Simulation summary

* monoclinic PbBa3O4 in C2/m: r²SCAN mean Bader atomic volume of barium 24.8 Å³, mean Bader atomic volume of lead 25.6 Å³, mean Bader atomic volume of oxygen 16.7 Å³
* Y2Ga2Al3 in C2/m: r²SCAN mean Bader atomic volume of yttrium 16.5 Å³, mean Bader atomic volume of gallium 25.1 Å³, mean Bader atomic volume of aluminum 18.9 Å³
* trigonal AgTeSeO6 in P-31c: r²SCAN mean Bader atomic volume of silver 18.2 Å³, mean Bader atomic volume of tellurium 9.1 Å³, mean Bader atomic volume of selenium 9.1 Å³, mean Bader atomic volume of oxygen 13.7 Å³
* monoclinic RbSbBr6 in C2/c: r2SCAN+rVV10 mean Bader atomic volume of rubidium 29.4 Å³, mean Bader atomic volume of antimony 15.1 Å³, mean Bader atomic volume of bromine 35.6 Å³